Simulation summary

Q: What does r2SCAN give for BLiO8S2 (Pc)?
A: The magnetic moment per atom is 0.0 μ_B/atom.

Q: What does HSEsol give for Be4MgSe4Te (I-4)?
A: The magnetic moment per atom is 0.0 μ_B/atom.

Q: What does r2SCAN give for AlLa3 (Pnma)?
A: The magnetic moment per atom is 0.0 μ_B/atom.

Task: estimate the r2SCAN result for AuGd (Pnma).
Answer: magnetic moment per atom 0.0 μ_B/atom